First-principles data

* LaTi(BO$_{3}$)$_{2}$ [P$\bar{1}$]: r²SCAN+U density 4.39 g/cm³, energy above competing phases 16 meV/atom
* Hg$_{2}$SiTe$_{4}$ [I$\bar{4}$2m]: r²SCAN+rVV10 density 6.65 g/cm³, energy above competing phases 18 meV/atom, cohesive energy 2.46 eV/atom
* arsenious sulfide (As$_{2}$S$_{3}$) [P2$_{1}$]: HSE06 theoretical band gap 2.56 eV; vs experiment: As2S3 (amorphous): optical gap = 2.26 eV (298 K, photon energy where absorption coefficient is 100 cm-1)
* Sr$_{3}$Ta$_{2}$O$_{8}$ [C2/c]: HSE06 theoretical band gap 5.67 eV
* GaZr$_{6}$N$_{4}$ [Cmcm]: r2SCAN formation energy -1.56 eV/atom
* Hf2Nb [P-3m1]: r2SCAN volume 20.6 Å³/atom
* Ag2Zn2ThSiO4(AsO4)2 [C2/c]: r2SCAN bulk modulus 100 GPa
* Nb6Si5 [Ibam], (010) surface: r2SCAN surface energy 2.07 J/m2
* V$_{7}$Fe$_{17}$Ga$_{8}$ [I4mm]: r2SCAN formation energy -0.14 eV/atom
* Ru2Si [Pnma]: phonons alone in r²SCAN, at 300 K mean free path of electrons at 300 K in r2SCAN, with any correction for spin-orbit coupling 3.6 nm, phonon-limited resistivity at 300 K 39.04 μΩ cm
* Bi$_{2}$AsS$_{2}$ [C2/m]: r²SCAN+rVV10 theoretical band gap 0.45 eV
* MgAl$_{3}$As$_{3}$Te [Pmn2$_{1}$]: r2SCAN net magnetic moment 0.00 μB/atom
* Ti$_{2}$SnO$_{6}$ [C2/m]: B3LYP volume 11.9 Å³/atom
* CaBeGe [P$\bar{6}$m2]: r2SCAN bulk modulus 63 GPa
* Rb2ZnSiTe4 [I-42m], (301) surface: r2SCAN surface energy 0.26 J/m2
* (11$\bar{2}$3) Hf$_{6}$CN surface [P$\bar{3}$1c]: r2SCAN surface energy 2.22 J/m2
* TiVPt4 [Pmmm]: PBEsol volume 14.6 Å³/atom
* LaY$_{3}$Sb$_{4}$ [Pm$\bar{3}$m]: r2SCAN volume 31.4 Å³/atom
* V$_{2}$WO$_{8}$ [Pmmn]: r2SCAN electronic permittivity 5.55
* (11$\bar{2}$1) GaGeP surface [P3m1]: r2SCAN (remark: may be polar) surface energy 1.01 J/m2
* Ce$_{2}$CH$_{2}$ [P$\bar{3}$m1]: r²SCAN+D4 (remark: the magnetic order is undecided) net magnetic moment 0.37 μB/atom
* NbCoPb [F$\bar{4}$3m]: r2SCAN formation energy 0.04 eV/atom
* VSbO4 [I41/amd]: HSE06 theoretical band gap 2.33 eV
* (20$\bar{1}$) Li$_{2}$ScZr$_{4}$Se$_{8}$ surface [C2/m]: r2SCAN surface energy 0.51 J/m2